Rh2Sn6Ge (Pcca); r2SCAN; formation energy from the elements: -0.20 eV per atom
La4Cu3WO12 (P63/mmc); r2SCAN+U; formation energy from the elements: -2.64 eV per atom
AgCuSF6 (P1); r2SCAN+rVV10; formation energy from the elements: -1.63 eV per atom
MgWAg2 (Fm-3m); r2SCAN; formation energy from the elements: 0.72 eV per atom
InGaO (Pmma); r2SCAN; formation energy from the elements: -0.96 eV per atom
YMn3Ga2 (P6/mmm); r2SCAN; formation energy from the elements: -0.35 eV per atom
Sc4Se5 (P21/c); r2SCAN+rVV10; formation energy from the elements: -1.97 eV per atom
CoNbF6 (I4/mmm); r2SCAN+U; formation energy from the elements: -2.85 eV per atom
TaPd2Ge3 (P212121); r2SCAN; formation energy from the elements: -0.20 eV per atom
La2TiNbO3N3 (R3); r2SCANh; formation energy from the elements: -2.58 eV per atom
Sn2(S2)(P2S6)2 (I4/mmm); r2SCAN+rVV10; formation energy from the elements: -0.08 eV per atom
Mg4VO5 (R-3m); r2SCAN; formation energy from the elements: -2.82 eV per atom
FeSi2P4 (Pnnm); r2SCAN+rVV10; formation energy from the elements: -0.28 eV per atom
Ti5O8 (P1); r2SCAN+U; formation energy from the elements: -3.06 eV per atom
ZrMoO4 (P21/c); r2SCAN; formation energy from the elements: -2.89 eV per atom
GaSnO2 (Pna21); r2SCAN+rVV10; formation energy from the elements: -1.45 eV per atom
Sc9B (P-3m1); r2SCAN; formation energy from the elements: -0.12 eV per atom
Zn5N3 (R-3m); r2SCAN; formation energy from the elements: 0.01 eV per atom
LaHfO2(AsO4) (P2/c); r2SCAN+rVV10; formation energy from the elements: -3.04 eV per atom
GaSe (C2); vdW-DF-cx; formation energy from the elements: -0.47 eV per atom [observed: GaSe (phase not stated): formation enthalpy = -35 kcal/mol (298 K, combustion calorimetry)]
La2PdSiO6 (Pmma); r2SCAN; formation energy from the elements: -2.82 eV per atom
GaSi (C2221); r2SCAN; formation energy from the elements: 0.05 eV per atom
CaCuSnS2 (Pm), NSP calculation; r2SCAN; formation energy from the elements: -1.11 eV per atom
Nb3CrZn2C (Fd-3m); PBEsol; formation energy from the elements: -0.24 eV per atom
NbRuS4 (C2/m); r2SCAN+rVV10; formation energy from the elements: -0.87 eV per atom
YTa3N6 (P212121); r2SCAN; formation energy from the elements: -1.42 eV per atom
Ag2TiNbS4 (P21/m); r2SCAN+rVV10; formation energy from the elements: -0.96 eV per atom
Ra4BaThMo2O12 (P-1); HSE06; formation energy from the elements: -2.66 eV per atom
CuSnOF7 (P-1); r2SCAN+rVV10; formation energy from the elements: -2.00 eV per atom
CaZnUO5 (Pca21); r2SCAN; formation energy from the elements: -2.95 eV per atom
Cr2Mn3SiC (Fd-3m); r2SCAN; formation energy from the elements: -0.04 eV per atom
ZrMnAu2 (Fm-3m); r2SCAN; formation energy from the elements: -0.47 eV per atom